ωB97X-D3(BJ) gives the ligand redistribution SnH₂(CH₃)₂(g) + BH₃(g) → SnH₃(CH₃)(g) + BH₂CH₃(g) a r(Sn–H) for the bond formed in the first product of 1.71 Å, a first-product Mayer bond order for the newly created Sn–H bond of 0.95, a charge on Sn in the first product from Hirshfeld population analysis of 0.39 e, a B–C internuclear separation for the new bond in the second-listed product of 1.56 Å, a Mayer bond order of the new B-C bond in the second product of 1.16 and a Hirshfeld partial charge q(B) in the second product of 0.18 e. r2SCAN+rVV10//rev-vdW-DF2 gives the elementary step CHCHNH* + * → CHCHN* + H* on NiAl(100) with Al termination (remark: the same calculation in rev-vdW-DF2 missed its lab check) a transition-state energy relative to the adsorbed reactant of 1.48 eV. ωB97M-V/SMD//B3LYP-D4 with no outer waters gives [Sb(H₂PO₄)(OH)₅]⁻ dissolved in water (octahedral, singlet, ligand bound by 1 phosphoryl O, protonated at phosphoryl O ×2; ligand, in any protonation state: phosphate) an energy of the highest occupied molecular orbital of -10.864 eV, a LUMO eigenvalue (state may have diffuse character) of 0.229 eV, a ΔE_solv (continuum model) of -311.7 kJ/mol and a dipole moment (origin at the center of mass) of 15.08 D. rev-vdW-DF2 gives the band of the Mo-O stretch of O bonded to Ge and Mo (one mode per cell) at the reacting site after the step MoO2Cl2 → MoO2Cl* + Cl* on p(2×2) buckled-dimer reconstruction of clean Ge(100) (1.3 nm² surface cell) (remark: the product may have lower forms) a mean bond length ⟨r⟩ of the stretching bonds of 1.844 Å. HISS gives a vacancy of Zn in zinc-blende ZnSe (F-43m) (net spin 1 μB at charge +1 and 0 μB at charge 0) (remark: the same atoms are lower as another defect) an offset ΔQ of the potential energy curve minima for charge states +1 and 0 of 4.62 amu^½ Å and a maximum ionic displacement between the +1 and 0 charge states of 0.33 Å. DFT (r2SCAN) predicts that dissolved Cu in NbSi2 (P6222) (rich limits set by the pure elements or spontaneous vacancies, ignoring other compounds) (remark: not checked against measurements) has an equilibrium interstitial diffusion activation energy Q in the Nb-rich limit, measured from its lowest-energy site of 3.29 eV and an equilibrium interstitial diffusion activation energy Q in the Si-rich limit, measured from its lowest-energy site of 2.48 eV. HSE06 ΔSCF on r2SCAN geometries predicts that an O atom (neighbours Ga at 1.87 Å (which has 4 O), Zn at 1.97 Å (4 O), Ga at 2.05 Å (4 O), Zn at 2.12 Å (4 O); 2.38 Å from the defect) at an O vacancy with one H 2.3 Å away (charge -1; as H on metal; the missing O was bonded to 2 In and 2 Zn; the metals nearest to the vacant site are Zn at 1.6 Å, In at 1.8 Å, Zn at 1.9 Å, In at 2.3 Å and Ga at 3.4 Å) in a-InGaZnO₄ obtained at a quenching rate of 270 K ps⁻¹ (remark: not checked against measurements; a learned potential made the glass; it may ionize in a larger cell; metals trap two of the electrons, and in HSE06 such forms are almost never as stable as charge +1; without the cell's charged background, about 0.2 eV higher per unit of positive charge) has an oxygen 1s core-level binding energy minus its mean value in the film without defects of 0.22 eV. r2SCAN+rVV10 gives a top Ni atom (originally bonded to 5 O) carrying 2 Cl and 2 CO (the surface has 2 H on its O atoms) on NiO (100) surface, no adsorbates (1.38 nm² supercell) (remark: a state may be metastable; another spin state is close in energy; electrons also move or pair) a Bader charge on Ni of 0.86 e, a total Bader charge on the ligands of -1.58 e, an outward relaxation of the Ni atom of 2.26 Å, a minimum Ni-surface bond length of 2.13 Å and a number of surface bonds retained by the Ni atom of 1. HSE06 on r2SCAN+rVV10 geometries gives γ-InSe (R3m) doped with Br on 3.12% of the Se sites (5.3×10²⁰ cm⁻³) (bulk layered structure, periodic neutral dopants, site beside 3 In in the upper half of the layer (along z), host r2SCAN+rVV10 lattice, Wyckoff site symmetry 3m, SOC off) (remark: not checked against measurements; another form is close in energy, and other methods may prefer it) a penetration of the Fermi level into the rigid conduction band of the undoped host filled with as many electrons of 0.804 eV and a N(EF) of the undoped host with rigid bands filled to the same electron concentration of 4.6e+21 per eV per cm³. binary-encounter-Bethe (BEB) theory on G0W0 levels//ωB97X-D3(BJ) gives gaseous AlCl2(StBu) (name: (tert-butanethiolato)dichloroaluminium) (remark: not checked against measurements) a total electron-impact ionization cross section at 10 eV of 0.0575 Å², a total electron-impact ionization cross section at 12 eV of 0.651 Å², a total electron-impact ionization cross section at 15 eV of 3.49 Å², a total electron-impact ionization cross section at 20 eV of 9.51 Å², a total electron-impact ionization cross section at 30 eV of 17.7 Å² and a total electron-impact ionization cross section at 50 eV of 23.8 Å². PBEsol ΔSCF on r2SCAN+rVV10 geometries predicts that a Ga atom (in C2H6Ga; bonded to 2 C, and to 2 O of the surface) of the adsorbed product of the step O-H* + GaMe3 → O-GaMe2* + CH4 on hydroxyl-terminated monoclinic ZrO₂ (-111) (terminal OH: 2.3 nm⁻², bridging OH: 2.3 nm⁻², H₂O: 2.3 nm⁻²) (adsorbed at an areal density of 0.75/nm²) (remark: its lab check passed, but had no case like this; its calibration, in a metal, may not carry over; the product may have lower forms) has a Ga 2p3/2 BE (vs. E_vac of the adsorbate-free surface, one-point calibration to experiment) of 1121.56 eV. DFT (r2SCAN) gives a complex of substitutional C on the Al site and a vacancy on the O sublattice in alpha-Al₂O₃ (μ_tot(q = +3) = 0 μB, μ_tot(q = +2) = 1 μB, q = +2 in a metastable atomic configuration) (remark: it has rearranged away from the named sites; one charge is never the lowest (negative U); an unsure charge correction) an offset ΔQ of the potential energy curve minima for charge states +3 and +2 of 1.88 amu^½ Å and a maximum ionic displacement between the +3 and +2 charge states of 0.23 Å. rev-vdW-DF2//r2SCAN+rVV10 predicts that the reaction O-H* + Fe(acac)3 → O-Fe(acac)2* + Hacac (first ligand exchange) on α-cristobalite SiO₂(101) with single silanols (one OH per surface Si) at 4.9 per nm² (1.63 nm² supercell) (remark: r2SCAN+rVV10 missed its lab check on barriers; a higher saddle may lie on the way; no saddle was found) has a surface reaction barrier from the adsorbed reactant, E_act of 0.61 eV and an overall barrier height, largest energy difference between any state and a later, higher one, counting desorption of 0.61 eV. PBEsol ΔSCF on r2SCAN+rVV10 geometries gives a C atom (in C7H9Mn; bonded to 2 H and 2 C) of the adsorbed product of the step Si-H* + Mn(EtCp)2 → Si-Mn(EtCp)* + EtCpH on silicon (100) surface in the 2×1 reconstruction with one hydrogen atom bonded to each dimer atom (adsorbed at an areal density of 0.85/nm²) (remark: its lab check passed, but had no case like this; the product may have lower forms) a C 1s BE (vs. E_vac of the adsorbate-free surface, one-point calibration to experiment) of 290.02 eV. DFT (PBEsol) predicts that S diffusion along the Σ13 (320)[001] symmetric tilt grain boundary in fcc Cu (remark: the same calculation in r2SCAN missed its lab check) has an excess energy of S on a substitutional site over the most favorable S configuration there of 0.00 eV, an energy of substitutional S paired with an Cu-site vacancy, relative to the lowest-energy S state there of 0.17 eV and an energy of the S interstitial/interstitialcy relative to the lowest-energy S configuration there of 0.22 eV. DFT (r2SCAN) gives vacancy-assisted Hf migration in cubic Ag (Fm-3m, cubic) (substituting for Ag, as a complex with a vacant Ag site) (remark: not checked against measurements) an Em (3D) of 0.94 eV, a highest saddle-point energy for solute jumps, relative to the most stable solute–vacancy pair of 0.94 eV and a solute–vacancy binding energy (positive = attractive) of 0.03 eV. r2SCAN+rVV10 gives a surface In atom (bonded to 2 P, and to O of the adsorbate; 0.6 Å below the adsorbate-free surface's top heavy atom) beside reacted RuO4 (split into O3Ru (on In and P) and O (on In and P)) on bare (110) face of InP (adsorbed at an areal density of 0.68/nm²) (remark: other products may be lower) a minimum In–P bond length of 2.43 Å, a length of the longest indium–phosphorus bond of 2.46 Å and an In(surface)-O(adsorbate) bond distance of 2.12 Å. scalar-relativistic PBE0 gives a single gas-phase pair of neutral Lu and Re atoms (lowest electronic state found, head-on collision, vs. center-of-mass energy) (remark: not checked against measurements; lacks spin-orbit coupling, which matters here) a minimum interatomic separation R_min in a collision at 1 eV of 1.888 Å, a minimum interatomic separation R_min in a collision at 3 eV of 1.791 Å, a minimum interatomic separation R_min in a collision at 10 eV of 1.617 Å, a minimum interatomic separation R_min in a collision at 30 eV of 1.418 Å and a minimum interatomic separation R_min in a collision at 100 eV of 1.184 Å. TASK gives an N vacancy with added S near the interface of SiO₂ on the polar faces of GaN (1.3 Å deep in GaN, interface 1, Ga-face (0001) GaN/SiO₂) (remark: one site in one model; the defect moves or rebonds away from this site; the same calculation in HSE06 missed its lab check) an energy of the +1/0 transition level relative to the valence-band edge of GaN of 2.68 eV. ωB97M-V//ωB97X-D3(BJ) (ωB97X-V for some structures) predicts that the gas-phase ligand exchange W((CH3)3CN)2(N(CH3)2)2 + AlH3 → WH((CH3)3CN)2(N(CH3)2) + AlH2(N(CH3)2) has an Eckart tunnelling correction κ for the highest-energy TS at 100 °C of 1, an Eckart tunnelling correction κ for the highest-energy TS at 200 °C of 1, an Eckart tunnelling correction κ for the highest-energy TS at 300 °C of 1 and an Eckart tunnelling correction κ for the highest-energy TS at 400 °C of 1. DFT (r2SCAN) predicts that an O atom (bonded to 1 In and 3 Zn; 3.77 Å from the defect) at interstitial H (charge +1; as a hydroxyl; nearest metals Zn at 2.3 Å, Zn at 2.4 Å, Zn at 2.5 Å, Ga at 2.8 Å and Zn at 2.8 Å) in In-Ga-Zn oxide (amorphous, 1:3:6 metal atomic ratio) (remark: such values missed their lab check; a learned potential made the glass) has a ¹⁷O quadrupolar coupling constant C_Q of 4.62 MHz and an electric-field-gradient (EFG) asymmetry η of 0.39. ωB97X-D3(BJ) gives gaseous TaBr(CO)4 a total dipole moment of 0.28 D. optB88-vdW on rev-vdW-DF2 geometries predicts that an ordered monolayer of the carboxylic acid C12H22O2 (R-COOH → RCOO* + ½ H2, R = undec-10-enyl) on clean Mo(110) (remark: not checked against measurements; a small difference, which magnifies errors; at one density or more, a carboxylate has bent over, and binds through its carbon too) has a ΔE_rxn per additional molecule for a coverage change from 3.58 to 4.09 nm⁻² (exothermic if negative) of -3.3 eV and a ΔE_rxn per additional molecule for a coverage change from 4.09 to 4.77 nm⁻² (exothermic if negative) of -3.6 eV. DD-RSH-CAM predicts that an interstitial Mn atom in cubic Y₂O₃ (Ia-3, cubic) (remark: a lower state may be missing; a charge may not be stable; the carriers may be the host's own; this method missed its lab check) has a lowest stable net charge of -3 e.